Simulation summary

compound, space group, case, theory, E_f [eV]
AlGa6InN8, "P3m1, No. 156", "neutral N-site vacancy (VN) (site 3 of 8), 48-atom cell, from the pure elements", MACE-MPA-0 (machine-learned potential), 3.34
Ba2TiNbO6, Fm-3m, "neutral Ba interstitial, 30-atom cell, from the pure elements", DFT (r2SCAN), 10.93